Simulation summary

ScHf2Ir4Zn in #166
functional: r2SCAN meta-GGA
logarithmic volume derivative of the magnetic moment: 3.11
hydrostatic bulk modulus: 212 GPa

La3ZnIn2 in #164
functional: r2SCAN meta-GGA
interband imaginary permittivity ε″ at 0.5 eV: 35
interband imaginary permittivity ε″ at 0.75 eV: 31
interband imaginary permittivity ε″ at 1 eV: 41
interband imaginary permittivity ε″ at 1.25 eV: 36
interband imaginary permittivity ε″ at 1.5 eV: 31
interband imaginary permittivity ε″ at 2 eV: 23

Li2Ga3SbO8 in #166
functional: r2SCAN meta-GGA
effective mass of electrons: 0.38 m0

MoZn7 in #225
functional: r2SCAN meta-GGA
rigidity modulus: 51.6 GPa
E-modulus: 135 GPa
ν: 0.31
ρ: 8.05 g/cm3
hydrostatic bulk modulus: 118 GPa
elastic anisotropy (universal index): 1.2

CaIr6Ge3Si in #187
functional: r2SCAN meta-GGA
silicon 3p occupation number per atom: 2.7
normalized first moment of the occupied Si 3p projected density of states about E_F: -5.60 eV

Sc4C2BiAs in P-6m2
functional: r2SCAN meta-GGA
V_zz at the C nucleus: 0.37 ×10²¹ V/m²
EFG asymmetry parameter η at the C site: 0.00
V_zz at the Bi nucleus: -82.9 ×10²¹ V/m²
EFG asymmetry parameter η at the Bi site: 0.00
magnitude of e²qQ/h at the Bi site: 846 MHz
highest zero-field quadrupole resonance frequency of the Bi nuclei: 141 MHz

ordered ZrSb0.5As0.5 in #194
functional: r2SCAN meta-GGA
D(E_F) with spin-orbit interaction: 0.28 per eV per atom

Sc4Co2NiGa in #166
functional: r2SCAN meta-GGA
local magnetic moment on Co: 1.52 Bohr magnetons
local magnetic moment on Ni: 0.55 Bohr magnetons
local magnetic moment on Ga: 0.05 Bohr magnetons

Li2SnF6 (lithium hexafluorostannate) in #136
functional: r2SCAN shifted to the HSE06 gap
ordinary refractive index at 589 nm: 1.44
real part of the refractive index for E ∥ c at 589 nm: 1.46

Ni8BP2 in C2/m
functional: r2SCAN meta-GGA
interband imaginary permittivity ε″ at 3 eV: 11
interband imaginary permittivity ε″ at 5 eV: 8.7

MnCoAl2 in #123
functional: r2SCAN meta-GGA
incompressibility: 119 GPa

Tutton salt Rb2Mn(SeO4)2·6H2O
functional: r2SCAN+U
electron effective mass m_e* at 8° from a: 0.59 m0
electron effective mass at 8° from the normal to the ab plane: 0.60 m0
effective mass of electrons along the crystallographic b axis: 0.62 m0